Simulation summary

BaSrTa₂Ir₂ in #99 / r2SCAN-L (remark: doubtful: it includes the strain energy of another functional's geometry) / ΔE_mix vs. P4/nmm SrTaIr and P4/nmm BaTaIr 7.340 meV atom⁻¹